Calculated properties

Mg2TeS in Pm was studied in PBEsol+D3 (remark: doubtful: it includes the strain energy of another functional's geometry), where its mixing enthalpy with respect to R3m MgS and R3m MgTe equals 25.15 meV atom⁻¹.